Computed values

* TaSi₂ (P6₂22, no. 180), Ta randomly substituted for Si, concentration 5% on the silicon sublattice, 3.2 per 100 sites overall: DFT (PBEsol) shortest distance from Ta to the nearest Ta 2.68 Å, shortest distance from Ta to the nearest Si 2.55 Å, shortest distance from Si to the nearest Si 2.49 Å
* TaN (Fm-3m), randomly placed Ta vacancies, 2.9 per 100 lattice sites, or 6% of the Ta sites: DFT (PBEsol) (remark: the perfect host distorts too) shortest distance from Ta to the nearest Ta 2.76 Å, shortest distance from Ta to the nearest N 1.97 Å, shortest distance from N to the nearest N 2.76 Å
* TaC (Fm3̄m, no. 225), vacancies created by randomly removing Ta atoms, concentration 24% on the tantalum sublattice, 12.0 per 100 sites overall: DFT (PBEsol) (remark: some light atoms bonded to each other) shortest distance from Ta to the nearest Ta 2.96 Å, shortest distance from Ta to the nearest C 1.95 Å, shortest distance from C to the nearest C 1.29 Å